Simulation summary

crystal, space group, method, incompressibility [GPa]
NaCa3CeV3O13, "P1, triclinic", r2SCAN+U, 76